DFT results

| compound | space group | case | theory | remark | result |
|---|---|---|---|---|---|
| Li6PO5I | F-43m | +3% biaxial strain in the (001) plane | G0W0+BSE | - | Eb^exc of the direct-exciton ground state 0.740 eV; E_opt (first bright exciton) 7.392 eV; refractive index n at 589 nm with electron-hole interaction 1.754 |
| Al2SiSe | I-42d | under 4 GPa | evGW0@r2SCAN | - | theoretical Eg^dir 2.035 eV |
| Y2Ni3MnGe4 | P-4m2 | (001) plane strained biaxially by -1.6% | PBEsol+DMFT | - | largest persistent d-electron local moment in the paramagnet 2.886 Bohr magnetons; maximum equal-time d-shell moment 3.214 Bohr magnetons |
| TiNbSb | I4/mmm | - | r2SCAN+rVV10 | doubtful: it includes the strain energy of another functional's geometry | enthalpy of formation -0.46 eV per atom |